{"compound": "hydroxylated (0001) surface of wurtzite ZnO with 5.6 bridging OH groups per nm²", "system": "surface Zn atom (bonded to 3 O, and to F of the adsorbate; 1.4 Å below the adsorbate-free surface's top heavy atom; one of 2 alike) beside reacted NF3 (split into NO (with O from the slab, on O) and 3 × F (on Zn)), coverage 0.92 per nm²", "method": "r²SCAN+rVV10", "remark": "the slab has an unscreened polarization field; other products may be lower", "d_min(Zn–O) [Å]": 1.93, "maximum Zn–O bond length [Å]": 1.95, "length of the Zn-F bond to the adsorbed species [Å]": 2.04}